Computed values

Compound & Symmetry & Case & Theory & Remark & Result \\
\hline
reaction Cu(acac)2* → Cu(acac)* + acac* on Al-terminated θ-CuAl2(001) precovered with 21.9 Cu per nm² & - & 1.83 nm² cell, acac: acetylacetonate & optB88-vdW//rev-vdW-DF2 & the same calculation in rev-vdW-DF2 missed its lab check on clean surfaces' barriers; the surface itself rearranges; the layer rearranges into a lower form than its reference; an adsorbed state may be short-lived; it may split as it lands; the barrier may be far too high, as the path may not begin at the reactant's lowest pose; counts from the reactant's rearranged layer; the layer is metastable & activation barrier from the adsorbed reactant 0.24 eV \\
reaction Ru(C6H6)* + O* → Ru(cyclo[CCHCHCHCHCH])* + OH* on Ru(10-15) & - & - & harmonic transition-state theory on RPBE//rev-vdW-DF2 & - & log10 of the forward rate constant in s⁻¹ (200 °C, per site at unit coverages) -5.3; log10 of the forward rate constant in s⁻¹ (300 °C, per site at unit coverages) -2.1; log10 of the forward rate constant in s⁻¹ (400 °C, per site at unit coverages) 0.1; log10 of the backward rate constant in s⁻¹ (300 °C, per site at unit coverages) 2.5 \\
polar orthorhombic (Pca21) Hf0.5Zr0.5O2 with Ti on 6.25% of the cation sites & - & clamped to the polar phase's (111) plane at +3% biaxial strain, in its own lowest orientation, one quasi-random Hf15Zr15Ti2O64 cell & r2SCAN+rVV10 & - & effective coordination number of O 3.2; mean bond length of O 2.124 Å \\
c-Si & - & Mo at an interstitial site & r2SCAN meta-GGA & may be far off, from a poor partition & Bader charge of the Mo atom (defect charge +1) 0.24 e; Bader charge of the Mo atom (defect charge 0) 0.15 e \\
Cl interstitial in an amorphous Ga-Zn mixed oxide (Ga:Zn = 5:1 by moles of metal) & - & form at this site for q = -1: chloride ion, bonds: Cl–Ga 2.34 Å and Cl–Ga 2.42 Å, E$_C$ − E$_F$ = 0 eV, reference: ½Cl$_2$ & HSE06 hybrid DFT & a learned potential made the glass; not checked against measurements; one site in one model & formation energy (charge -1) -1.01 eV \\
GaP & F-43m & O on P's site at the intrinsic stacking fault on (111), charge +1, relative to its site in the bulk on the polar fault's lower-energy side & HSE06 on r2SCAN geometries (VASP) & not checked against measurements; uncertain by about 0.005 eV from the potential step across the fault & site energy (0.4 Å from the fault's middle towards the anion face, in hexagonal stacking) -0.017 eV; site energy (2.8 Å from the fault's middle towards the cation face, in hexagonal stacking) -0.029 eV \\
gas-phase reaction BiMe2(OH) → BiMe2 + OH & - & - & PBE0-D3(BJ) & not checked against measurements & bond dissociation enthalpy at 298 K 296.1 kJ/mol; reaction entropy at 298 K and 1 bar 142 J/(mol K) \\
PCl$_3$ adsorbed on hydroxylated α-cristobalite SiO$_2$(101) with 4.9 single Si–OH groups per nm² & - & 0.61 intact molecules per nm² & HSE06-D3//r2SCAN+rVV10 & the same calculation in r2SCAN+rVV10 missed its lab check & adsorption energy (negative if bound) -0.55 eV \\
a-Al$_2$O$_3$ with a surface OH coverage of 7.2 per nm² & - & tetraisopropoxohafnium adsorbed, 2.22 nm² of surface per supercell & r2SCAN+rVV10 & includes a surface proton's move; one patch of a glass that a learned potential made; the slab has a lower form & change in the cell's dipole moment on adsorption (positive if its positive end points outward) 0.17 e Å; zero-point correction to the adsorption energy 0.11 eV; harmonic entropy of adsorption (250 °C, 1 bar) -286 J/(mol K) \\
first intermediate on the reaction profile for Ga-P bond breaking in water with HF as the etchant (GaP represented by the Ga(OH)$_2$(H$_2$O)-PH$_2$ cluster) & - & 2 further explicit waters, etchant at 1 mol/L, a path on which the metal first binds the new group; at this point: with the bond whole and a new group other than water on the metal & ωB97M-V/SMD//B3LYP-D4 & - & Ga-P Wiberg bond order (bond to the leaving group) 0.97; intrinsic atomic orbital charge on the central Ga 1.15 e; intrinsic atomic orbital charge on the leaving P -0.20 e; Ga-F Wiberg bond order (new bond) 0.52 \\
transition state of the gas-phase reaction MoOF4 + Si(NH2)(OSiH3)3 → Mo(NHSi(OSiH3)3)(OH)F4 & - & singlet path; second reactant: a molecular model of an amino group on oxide; surface modeled: silicon oxynitride & ωB97X-D3(BJ) & - & H-N distance (breaking bond) 1.46 Å; H-N Mayer bond order (breaking bond) 0.23; Mo-N distance (forming bond) 2.11 Å; Mo-N Mayer bond order (forming bond) 0.82; H-O distance (forming bond) 1.11 Å; H-O Mayer bond order (forming bond) 0.62 \\
gaseous Mo(CO)2 & - & name: dicarbonylmolybdenum & ωB97M-V without VV10//ωB97X-D3(BJ) & a ground state's spin is unsure & dipole moment 5.92 D \\
zircon-type HfSiO$_4$ & - & Si on the Hf site, charge state 0 & r2SCAN meta-GGA & such values missed their lab check & initial-state O 1s binding-energy shift from the perfect crystal (mean over 2 atoms 1.8 Å from the defect's centre, the 3rd highest in value of 3 sorts there) 0.63 eV; initial-state O 1s binding-energy shift from the perfect crystal (one atom 1.8 Å from the defect's centre, the 2nd highest in value of 3 sorts there) 0.71 eV; initial-state O 1s binding-energy shift from the perfect crystal (one atom 1.8 Å from the defect's centre, the highest in value of 3 sorts there) 0.95 eV; initial-state O 1s binding-energy shift from the perfect crystal (one atom 1.9 Å from the defect's centre) 0.62 eV; initial-state O 1s binding-energy shift from the perfect crystal (one atom 2.4 Å from the defect's centre) -0.50 eV; initial-state O 1s binding-energy shift from the perfect crystal (mean over 2 atoms 3.0 Å from the defect's centre) -0.94 eV \\
the second transition state in the aqueous cleavage of the Si-C bond of SiF3-CH3 (a cluster model of a low-k organosilicate) by acid hydrolysis with H3O⁺ & - & 6 further explicit waters, etchant at 1 mol/L, associative path; at this point: Si-C breaks and H transfer & B3LYP-D4/C-PCM & - & Si-C distance (bond to the leaving group) 2.042 Å; magnitude of the imaginary frequency 1130 cm-1 \\
Hf in place of Al at the 180° domain wall on (21-30) in wurtzite AlN & - & an IDB* with a kink every 2½ cells, whose step moves those kinks, charge +1, one defect per 82 Å² of wall & PBEsol on r2SCAN+rVV10 geometries & not checked against measurements; uncorrected for its images' field, which can attract the wall & barrier for the wall to step through the defect (easier direction) 0.687 eV; barrier for the wall to step through the defect (harder direction) 0.695 eV; highest overall climb for the wall to pass the defect (easier direction) 1.002 eV; highest overall climb for the wall to pass the defect (harder direction) 1.019 eV \\
single V atom adsorbed on monolayer MoS$_2$ & - & - & rev-vdW-DF2 & the same calculation in r2SCAN+rVV10 missed its lab check on barriers & hopping diffusion barrier in the easiest direction 0.711 eV \\